An ordered monolayer of the carboxylic acid C13H10O2 (R-COOH → RCOO* + ½ H2, R = biphenyl-4-yl) on bare (0001)-oriented cobalt surface (3.17 molecules/nm², 1 per cell) was studied in optB88-vdW on rev-vdW-DF2 geometries (remark: not checked against measurements), where its energy change per molecule on reaction of the gas with the uncoated surface (negative if energy is released) equals -1.91 eV. The point defect Mn_i in zinc-blende cadmium monosulfide was studied in DD-RSH-CAM (remark: this charge state isn't settled), where its shortest Mn–S separation, defect charge +2 equals 2.46 Å. the 8-formula-unit SrTiO3 perovskite supercell with 1 In substituted for Ti and 1 F for O (lowest-energy config. found, stress = 0, SG P1, pseudocubic a ≤ b ≤ c) was studied in r²SCAN+rVV10 (remark: this method missed its lab check; the cell is polar, so this may be a frozen ferroelectric's response; omits the quantum motion that keeps real SrTiO3 non-polar), where its soft-mode frequency along the c axis equals 217 cm-1. An O atom (bonded to 2 In and 2 Zn; 3.08 Å from the defect) at an O vacancy (charge 0; the missing O was bonded to 3 In; nearest metals In at 1.6 Å, In at 2.0 Å, In at 2.1 Å, Zn at 3.6 Å and Zn at 3.6 Å) in non-crystalline In-Zn oxide of metal composition In:Zn = 2:1 was studied in LAK on r²SCAN geometries (remark: such values missed their lab check; a learned potential made the glass), where its ¹⁷O QCC (C_Q) equals -3.73 MHz. The reaction AsH2C(CH3)3(g) + Cl* → AsHC(CH3)3* + HCl(g) (exchange with a surface group; the molecule's H atom bonds to the surface group's Cl atom, and the rest of the molecule stays on the surface) at a surface Ga atom on otherwise clean GaAs(111)A-(2×2) (adjacent As-H group, surface supercell of 1.66 nm²) was studied in r²SCAN+rVV10, where its zero-point energy correction to the activation energy from the adsorbed state equals -0.05 eV, its ZPE correction to the apparent activation barrier, measured from the separated reactants equals -0.04 eV, its ΔE_ZPE of adsorption, prior to reaction equals 0.02 eV and its change in zero-point energy from the separated reactants to the separated products equals -0.06 eV. the reaction HCOOH* → HCO* + OH* on Ru(10-15) precovered with 2.4 Me-amd per nm² (1.69 nm² cell, Me-amd: N,N'-dimethylacetamidinate) was studied in harmonic transition-state theory on RPBE//rev-vdW-DF2 (remark: an adsorbed state may be short-lived), where its lg(k_rev/s⁻¹) at 300 °C, site-normalised, unit coverages equals 6.2. Within ωB97X-D3(BJ), the bimolecular gas-phase exchange Si(CH3)3(OCH3) + Al(CH3)3 → Si(CH3)4 + Al(CH3O)(CH3)2 is found to have a ΔS‡ (298 K, 1 bar, singlet path, vs. separated reactants) of -211.7 J/(mol K) and a ZPE correction to the singlet barrier height measured from the isolated reactants of 12.0 kJ mol⁻¹. Within RPBE//rev-vdW-DF2, the reaction cod* → cyclo[CH2CH2CHCHCH2CHCHCH]* + H* on Al/Cu-terminated θ-CuAl2(101) (cod: 1,5-cyclooctadiene) is found to have a transition-state energy relative to the gas-phase reactant of 1.45 eV. Within r²SCAN + T-matrix and Boltzmann transport, the point defect Co_Si in 3C-carborundum (charge-neutral paramagnetic centers with 1 unpaired electron, N_def = 1×10^20 cm^-3) (remark: this method missed its lab check; leaves out scattering by the defect's spin or reorientation; rough, as its spin state depends on the k-points; rough, as a distortion around the defect is nearly unstable) is found to have an average phonon-defect relaxation rate 1/τ at 2 THz, mass mismatch only of 0.087 ns⁻¹, an average phonon-defect relaxation rate 1/τ at 3 THz, mass mismatch only of 0.53 ns⁻¹, an average phonon-defect relaxation rate 1/τ at 4 THz, mass mismatch only of 2.2 ns⁻¹, an average phonon-defect relaxation rate 1/τ at 6 THz, mass mismatch only of 30 ns⁻¹, an average phonon-defect relaxation rate 1/τ at 8 THz, mass mismatch only of 110 ns⁻¹ and an average phonon-defect relaxation rate 1/τ at 12 THz, mass mismatch only of 43 ns⁻¹. A surface O atom (bonded to 3 Hf, and to Ga of the adsorbate; 0.3 Å below the adsorbate-free surface's top heavy atom) beside the adsorbed product of the step GaEt3 → GaEt2* + Et* on clean monoclinic HfO2(-111) surface (surface concentration Γ = 0.76 nm⁻²) was studied in r²SCAN+rVV10 (remark: the product may have lower forms), where its smallest bonded O–Hf distance equals 2.16 Å, its longest O–Hf bond equals 2.39 Å and its O–Ga(ads) bond length equals 2.10 Å. The reaction HfCl2* + 2 F* → Hf vacancy + HfF2Cl2(g) at a top Hf atom (originally bonded to 6 F; already out on the surface, 6.3 Å from its lattice site) on surface-fluorinated monoclinic HfO2(-111) (F coverage: 18.3 atoms/nm²) (on a reconstructed surface, cell area 1.31 nm²) was studied in r²SCAN+rVV10 (remark: not checked against measurements; the surface has many rebuilt forms, and lower ones may exist; the surface is metastable, as it has a lower form), where its E_des(etch product) equals 2.50 eV. Within harmonic transition-state theory on RPBE//rev-vdW-DF2, the dissociation of adsorbed Rh(CH2CHCH2)3 into adsorbed Rh(CH2CHCH2)2(CH2CHCH) and H on CO-precovered Rh(111) (7.6 CO per nm²) (A = 1.57 nm²) (remark: any barrier to entering the layer is left out; may be too fast, as any rise to the separated fragments isn't counted) is found to have a log10(sr) at 300 °C, with sr the reactive sticking coefficient without blocking by the layer of -12.6.